First-principles data

## alpha-quartz silica in P3$_{2}$21, no. 154, complex of a K interstitial and C incorporated on the O sublattice, charge -1, atom: Si with 3 O at 1.64 to 1.68 Å and 1 C at 1.75 Å, part of the defect
PBEsol ΔSCF on r2SCAN geometries results
remark: such values missed their lab check; the frozen core may make Si's shifts 10 to 20% too large
Si 2p XPS chemical shift relative to the defect-free host: -1.91 eV

## the reaction Si3H8* → SiH3SiH2* + SiH3* on Si-terminated Mo3Si(110) precovered with 5.9 I per nm², 1.35 nm² cell
rev-vdW-DF2 results
remark: this method missed its lab check on clean surfaces' barriers; it may split as it lands; the layer rearranges into a higher form than its reference, and a lower one may exist; no saddle, and the path may rise further
energy barrier of the proposed pathway from the adsorbed reactant: 1.56 eV

## diffusion of the O vacancy in bulk monoclinic HfO2, charge state 0
PBEsol results
remark: the same calculation in r2SCAN missed its lab check; not relaxed in its magnetic state
migration barrier of the O vacancy: 1.78 eV

## a P vacancy near the interface of pseudomorphic In0.5Ga0.5P on GaAs(001), 6.3 Å into the In0.5Ga0.5P from interface 1, at a site bonded to 2 Ga + 2 In, Fermi level at the VBM of GaAs, against black P
r2SCAN results
remark: one site in one model; not checked against measurements
formation energy, charge state +1: 2.31 eV
formation energy, charge state 0: 2.88 eV
formation energy, charge state -1: 3.48 eV
formation energy, charge state -2: 4.51 eV

## hexagonal La2O3 in P-3m1, N on O's site next to Sr on La's site, charge +3, at a 4-fold site of O, C1 but nearly Cs symmetry, local vibrational mode: the 2nd highest of 3, an asymmetric O-N-O stretch
r2SCAN results
proportion of the vibrational mode's kinetic energy localised on the nitrogen of the defect: 0.63
fractional contribution to the kinetic energy of the mode from one oxygen atom located 1.37 Å from the defect nitrogen: 0.22
fractional contribution to the kinetic energy of the mode from one oxygen atom located 1.36 Å from the defect nitrogen: 0.14
angle of the mode eigenvector to the crystallographic c axis at the defect's nitrogen atom: 82 degrees

## 4H polytype SiC(11-20), adsorbed Cl coverage 11.2 nm⁻² on the initially clean surface, reaction HCl(g) → Cl(surface) + 1/2 H2(g), surface unit cell of 1.07 nm²
RPBE//r2SCAN+rVV10 results
remark: r2SCAN+rVV10 missed its lab check on metals; a rebuilt layer, which a real surface needn't reach
cumulative average reaction energy up to this coverage, starting from zero: -0.67 eV

## solid Sr2(C9H19N4)4 (C9H19N4 has SMILES CC(=CC(C)=NN(C)C)[N-]N(C)C), crystalline molecular solid, P21/c symmetry, primitive-cell Z = 2
rev-vdW-DF2 results
mean Sr–N bond distance: 2.636 angstrom
mean Sr–C bond distance: 3.137 angstrom
nearest N–H distance between neighboring molecules: 2.57 angstrom
nearest C–H distance between neighboring molecules: 2.72 angstrom
smallest intermolecular H–H separation: 2.20 angstrom

## H$_{2}$F$_{3}$⁻-mediated Si–N bond breaking in the Si(NHSiH$_{3}$)$_{2}$(NH$_{2}$)-NH$_{2}$ cluster model of silicon nitride in water, plus 3 explicit H2O, etchant conc. 1 M, proceeding associatively
LC-ωPBE-D3(BJ)/SMD//B3LYP-D4 results
remark: this method missed its lab check; the change with temperature is unreliable; another path, with a much lower barrier, may be taken instead; a deeper minimum may come first, from which it would be higher; ωB97M-V's Si-N barriers are far below those from measured etch rates
log10 of the Eyring rate constant per bond (s⁻¹) at 80 °C and 1 M etchant: 9.0

## Ru(acac)2(CO)2 adsorbed on Ru(10-15) precovered with 5.9 Al per nm², 1.69 nm² cell, acac: acetylacetonate
optB88-vdW//rev-vdW-DF2 results
remark: the same calculation in rev-vdW-DF2 missed its lab check on clean surfaces
adsorption energy ΔE$_{ads}$ (exothermic negative): -4.59 eV

## gallium nitride, complex of S incorporated on the N sublattice and Cd incorporated on the Ga sublattice, charge +1, spin 1/2, about C1 symmetry, nucleus: Ga with 4 N at 1.92 to 1.96 Å, 5.21 Å from the atom with the most spin
HSE06 results
⁶⁹Ga quadrupole coupling constant: -6.86 MHz
η: 0.89
∫(ρ↑ − ρ↓) dV over the atom's Voronoi cell: 0.002 electrons
integrated s spin density inside the atomic PAW sphere: -0.001 electrons
p-projected spin magnetization within the atom's PAW sphere: 0.002 electrons
integrated d spin density inside the atomic PAW sphere: 0.004 electrons

## Si adatom on the Si-terminated (110) surface of C49 ZrSi$_{2}$, most stable rearrangement of the surface atoms found with 1×1 periodicity
RPBE results
remark: not checked against measurements; its lowest form is Si vacancy plus 2 × Si adatom; may not be converged with the cell's size; this form of the face wouldn't be stable in equilibrium
effective energy of formation at 300 °C with respect to the bulk stoichiometric crystal: -0.54 eV

## HBr/SnO$_{2}$(110) (rutile, 3.1 molecules nm⁻² adsorbed on the clean surface), surface unit cell of 1.29 nm²
r2SCAN+rVV10 results
remark: sensitive to the slab's thickness
vacuum level offset between the modified and unmodified surfaces (modified minus unmodified), referenced to the bulk-like region of the slab: -0.11 eV

## unsupported (011) nanosheet comprising 8 cationic layers of orthorhombic Pca21-Hf$_{0.5}$Zr$_{0.5}$O$_{2}$, spontaneous polarization along c, Hf and Zr on alternating atomic planes, 2:1 F-for-O exchange, 3 O replaced per 37 Å² of each surface
r2SCAN+rVV10 results
remark: not checked against measurements
Δd_7,8/d$_{bulk}$ (cation layers counted from the positive-polarization face): -4.7 %

## reaction NiCp2(g) + 3 SiH2I2(g) → NiSi2(s) + CpH(g) + 5/2 C2H4(g) + SiI2(g) + 2 I2(g)
r2SCAN+rVV10//rev-vdW-DF2 results
remark: this method missed its lab check, putting depositions too far uphill
ΔE$_{rxn}$ (electronic): 2.40 eV
Δ$_{r}$G at 200 °C, p$_{i}$ = 1 bar for every gas: 1.00 eV
Δ$_{r}$G at 300 °C, p$_{i}$ = 1 bar for every gas: 0.66 eV
Δ$_{r}$G at 400 °C, p$_{i}$ = 1 bar for every gas: 0.33 eV

## lithium tantalate in R3c, no. 161, structure type LiNbO$_{3}$, equal biaxial tensile strain parallel to (11-20), stress-free along the normal
HSE06 on r2SCAN geometries results
remark: past the first instability in r2SCAN; on a coarse k-mesh that may miss the band edges
band gap at the r2SCAN maximum stress: 4.59 eV

## clean θ-TaN(0001) slab terminated in Ta, ordered monolayer of the thiol C8H18S (R-SH → RS* + ½ H2, R = octyl)
r2SCAN+rVV10 on rev-vdW-DF2 geometries results
remark: this kind of calculation missed its lab check
surface density that minimises the energy per adsorbed molecule (3.84, 4.48 and 5.38 compared): 4.48 molecules/nm²